When a (101̄0)-oriented surface of CuS₂ [R3̄m] (8.4-Å-thick slab) is calculated with PET-OMAD-S (machine-learned potential) (remark: doubtful: the cells may differ in a second way, such as a distortion that only some of them made, so their differences needn't come from the stated change), the γ_surf is 0.43 J/m2.
We ran DFT (r2SCAN) on a (100)-oriented surface of GdCu₂Ge₂ [I4/mmm] (8.1-Å-thick slab) (remark: doubtful: it includes the strain energy of another functional's geometry) and found that its γ_surf is 1.52 J/m2.
When a (112̄0)-oriented surface of Ru [R3̄m] (5.4-Å-thick slab) is calculated with EAM (force field), the γ_surf is 3.04 J/m2.
When a (010)-oriented surface of Al₂NP [Cm] (3.5-Å-thick slab) is calculated with DFT (r2SCAN), the γ_surf is 0.76 J/m2.
When a (100)-oriented surface of Cd₂Hg₂ZnS₅ [I4̄m2] (6.1-Å-thick slab) is calculated with DFT (r2SCAN), the γ_surf is 0.42 J/m2.
When a (001)-oriented surface of CaMgAuAl [C2/m] (22.7-Å-thick slab) is calculated with DFT (PBEsol), the γ_surf is 1.03 J/m2.
When a (101̄0)-oriented surface of CaLa₂Te₃ [P3̄m1] (11.7-Å-thick slab) is calculated with DFT (LDA) (remark: doubtful: it includes the strain energy of another functional's geometry), the γ_surf is 1.07 J/m2.
We ran hybrid DFT (HSE06) on the (10-10) surface of Ti2Al [P63/mmc] (15.6 Å film) (remark: doubtful: it includes the strain energy of another functional's geometry) and found that its γ_surf is 2.44 J/m2.